Calculated properties

Crystal & Theory & Remark & Result \\
\hline
a single Co adatom on Cu(111) with a quarter monolayer of I & transition-state theory on RPBE with r2SCAN+rVV10's prefactor & not checked against measurements; the search for paths was incomplete; the added element's arrangement is assumed; only a scale, as the barrier is under 3 kT & surface-diffusion hop rate per path, lowest-barrier direction, 250 °C 1.9e+11 s⁻¹; surface-diffusion hop rate per path, lowest-barrier direction, 400 °C 3.4e+11 s⁻¹ \\
a single Cr adatom on Ir(100) & transition-state theory on PBEsol with r2SCAN+rVV10's prefactor & the same calculation in r2SCAN+rVV10 missed its lab check on barriers; functionals disagree on its spin & surface-diffusion hop rate per path, lowest-barrier direction, 25 °C 0.0047 s⁻¹; surface-diffusion hop rate per path, lowest-barrier direction, 100 °C 4.8 s⁻¹; surface-diffusion hop rate per path, lowest-barrier direction, 250 °C 13000 s⁻¹; surface-diffusion hop rate per path, lowest-barrier direction, 400 °C 1e+06 s⁻¹ \\
Mg adatom on Rh(111) & transition-state theory on RPBE with PBEsol's prefactor & the same calculation in r2SCAN+rVV10 missed its lab check on barriers; only a scale, as the barrier is under 3 kT & surface-diffusion hop rate per path, lowest-barrier direction, 25 °C 1.3e+11 s⁻¹; surface-diffusion hop rate per path, lowest-barrier direction, 100 °C 2.4e+11 s⁻¹; surface-diffusion hop rate per path, lowest-barrier direction, 250 °C 4.8e+11 s⁻¹; surface-diffusion hop rate per path, lowest-barrier direction, 400 °C 7e+11 s⁻¹ \\
isolated Cu adatom on Au(111) under 3% biaxial tensile strain & transition-state theory on RPBE with r2SCAN+rVV10's prefactor & not checked against measurements; only a scale, as the barrier is under 3 kT & surface-diffusion hop rate per path, lowest-barrier direction, 100 °C 2.7e+11 s⁻¹; surface-diffusion hop rate per path, lowest-barrier direction, 250 °C 5.4e+11 s⁻¹; surface-diffusion hop rate per path, lowest-barrier direction, 400 °C 8e+11 s⁻¹ \\